Calculated properties

According to r2SCAN+rVV10, HfO2 (polar orthorhombic, Pca2_1) co-doped with La on 12.5% and Ce on 6.25% of cation sites, with charge-compensating vacancies on 3.12% of the O sublattice (stress-free, one quasi-random Hf26La4Ce2O62 cell, single domain, axis 1 the long one and 3 along the polarization as counted from fluorite) (remark: the polar phase is strongly distorted) has a clamped-ion piezoelectric coefficient e33 of 0.39 C m⁻², a relaxed-ion minus clamped-ion piezoelectric constant e33 of -1.10 C m⁻² and an elastic stiffness coefficient C33, clamped-ion contribution of 420 GPa.